Simulation summary

a polar o-phase (Pca21) HfO2 (100) film with 6 layers of metal ions and vacuum on both sides (polar axis c, with 2 H2O taken up on each face per 25 Å² cell) was studied in HSE06 on r2SCAN+rVV10 geometries (remark: not checked against measurements; the bare film is only metastable; sensitive to the arrangement of H), where its change in ionisation energy from the bare film (from the bulk band edge, mean of both faces) equals -1.82 eV.
Within HSE06 on r2SCAN+rVV10 geometries, a polar o-phase (Pca21) ZrO2 (010) film with 2 layers of metal ions and vacuum on both sides (polar axis c, with 2 H2O taken up on each face per 27 Å² cell) (remark: not checked against measurements; the bare film is only metastable; sensitive to the arrangement of H) is found to have a change in ionisation energy from the bare film (from the bulk band edge, mean of both faces) of -0.15 eV.
a freestanding (110)-oriented tetragonal Hf0.5Zr0.5O2 (P42/nmc) thin film with a thickness of 8 cation layers (indexed on a 3.6 × 3.6 × 5.2 Å cell, Hf and Zr in alternate planes, with 2 H2O taken up on each face per 26 Å² cell) was studied in r2SCAN+rVV10 (remark: not checked against measurements; the bare film is only metastable; it may have no barrier to the lower form; sensitive to the arrangement of H; only metastable), where its change in ionisation energy from the bare film (from the bulk band edge, mean of both faces) equals -1.96 eV.